one F atom on free-standing graphene with a divacancy rebuilt as three pentagons and three heptagons was studied in transition-state theory on rev-vdW-DF2 on r2SCAN+rVV10 geometries (remark: not checked against measurements; bonds of the sheet break open; the atom probably desorbs more easily than it passes; rough, by a factor of ten or more; no tunnelling), where its log10 of the rate constant in s⁻¹ for crossing the barrier through the sheet from the landing site at 25 °C equals -63.6 and its log10 of the rate constant in s⁻¹ for crossing the barrier through the sheet from the landing site at 400 °C equals -21.3.